DFT results

DFT-LDA predicts that the (100) surface of Ni3Sb [I4/mmm] (9.2 Å film) has a density of states N(E) averaged over approximately EF ± 0.2 eV of 1.227 states/eV per atom.